hydroxylated α-cristobalite SiO2(101) with 4.9 single silanols per nm², reaction O-SiMe2(NMe2)* + HCOOH → O-SiMe2(O2CH)* + HNMe2 (co-reactant's ligand exchange; following O-H* + SiMe2(NMe2)2 → O-SiMe2(NMe2)* + HNMe2; the grafted Si is bonded to one O of the surface), 1.63 nm² supercell / r2SCAN+rVV10 / r(Si-O), bond formed, in the product geometry: 1.73 angstrom